{"formula": "borophosphosilicate glass (Si28B6P4O75, B:P:Si = 3:2:14)", "case": "reaction B-O + NH3 → B-NH2 + H-O of one molecule with one B-O bond, final state of the reaction at a single representative bond with d(B–O) = 1.36 Å, ∠B–O–Si = 127°, attacked B bonded to 3 O, leaving O to 1 B + 1 Si", "xc": "r²SCAN+rVV10", "remark": "the glass is a bond-switching model", "net charge on the attacked B by Bader partitioning [e]": 2.38, "Bader charge q(O) of the leaving atom [e]": -1.48, "Bader charge on the N atom of the molecule [e]": -1.61, "Bader charge q(H) of the transferred atom [e]": 0.66}
{"formula": "amorphous SiBCN with 8% H (modelled as Si28B24N54C8H10)", "case": "reaction B-N + H2O → B-OH + H-N of one molecule with one B-N bond, at one 1.49 Å bond picked as typical, with the attacked B bonded to 2 N and 1 C, and the leaving N to 1 B and 2 Si at angles of 104° and 129° to the bond, at the transition state", "xc": "r²SCAN+rVV10", "remark": "the glass is a bond-switching model", "net charge on the attacked B by Bader partitioning [e]": 2.22, "Bader charge q(N) of the leaving atom [e]": -2.13, "Bader charge on the O atom of the molecule [e]": -1.33, "Bader charge q(H) of the transferred atom [e]": 0.54}